At the rSCAN level, CsRbAgSb in Ama2 (+3% biaxial strain in the (001) plane) shows a theoretical VBM–CBM gap of 1.36 eV.